DFT results

1. C-type erbium disilicate(110) surface, 5.3-Å-thick slab: HSE ionization energy 7.33 eV
2. K2Mg2Si2O7 in P-31m, (10-10) surface, 8.8 Å film: r²SCAN ionization energy 4.35 eV
3. tetragonal AlAgMg2Se4(100) surface in I-42m, 14.9-Å-thick slab: HSEsol ionization energy 6.54 eV
4. triclinic copper metavanadate (CuV2O6) in P-1, (110) surface, 9.6-Å-thick slab: HISS ionization energy 9.94 eV
5. tetragonal Zn2CdSSe2(100) surface in I-4m2, 6.0-Å-thick slab: DFT-LDA ionization energy 5.71 eV
6. rhombohedral Cd3BeS2Te2(11-20) surface in R3m, 10.5-Å-thick slab: r2SCAN+D4 ionization energy 5.64 eV
7. SnZrS4, isolated sheet: r2SCAN+D3(BJ)-ATM ionization energy 6.97 eV
8. ZrTiO4 in P-421m, (100) surface, 7.1 Å film: DFT-LDA ionization energy 7.80 eV
9. monoclinic Sn2HfS2Se4 in C2/m, isolated sheet, 2 monolayers: r2SCAN+D3(BJ) ionization energy 6.17 eV
10. Mg2CdO3 in Cc, (010) surface, 15.1 Å film: HSE ionization energy 6.31 eV
11. tetragonal ZnLiKTe2(100) surface in I-4m2, 8.7-Å-thick slab: r²SCAN ionization energy 4.70 eV
12. orthorhombic PdRb2Cl3I(110) surface in Amm2, 8.2-Å-thick slab: WC ionization energy 5.17 eV
13. InSbSe3, V(Se) (q = 0) (next to 1 In and 2 Sb) in a sheet, cell size N_atoms = 20: DFT-LDA ionization energy 5.10 eV
14. trigonal Be2MgP2(10-11) surface in P-3m1, 14.0-Å-thick slab: SCAN ionization energy 4.31 eV
15. tetragonal aluminum phosphide (AlP) in P4_2/mnm, (001) surface, 7.8-Å-thick slab: GGA-PBEsol ionization energy 5.76 eV
16. rhombohedral InSbSnS(11-20) surface in R3m, 4.8-Å-thick slab: HLE16 ionization energy 5.98 eV
17. PtSiS, (100) film, about 9 Å thick, with O for the outermost S: MS-B86bl ionization energy 5.12 eV
18. monoclinic barium metavanadate (BaV2O6) in P2_1/c, (010) surface, 10.6-Å-thick slab: HSEsol ionization energy 7.50 eV
19. monoclinic At2Br in C2, isolated sheet, 2 monolayers: r2SCAN+D3(BJ) ionization energy 6.13 eV
20. rhombohedral LaRbSe2(11-20) surface in R-3m, 13.2-Å-thick slab: r²SCAN ionization energy 4.45 eV
21. tetragonal TaNa2RbSe4(100) surface in I-42m, 11.3-Å-thick slab: GGA-PBEsol ionization energy 5.79 eV
22. wurtsalt ZrZnN2(11-20) surface in P3m1, 6.5-Å-thick slab: GGA-PBEsol ionization energy 4.49 eV
23. monoclinic Al2Ga3PAs4(010) surface in Cm, 8.0-Å-thick slab: TM ionization energy 5.28 eV
24. trigonal ordered Hg0.25Zn0.75Se(11-20) surface in P3m1, 4.1-Å-thick slab: HSE ionization energy 6.49 eV